First-principles data

- TiK3Te3 (space group Cmce): hybrid DFT (HSE06) calculated bandgap 2.20 eV
- Si3As2 (space group P6_3/mmc): hybrid DFT (HSE06) calculated bandgap 1.64 eV
- AuNi2Fe (space group Cmcm): DFT (r2SCAN) calculated bandgap 0.00 eV
- CaIrO3F (space group Pnn2): DFT (r2SCAN) calculated bandgap 0.00 eV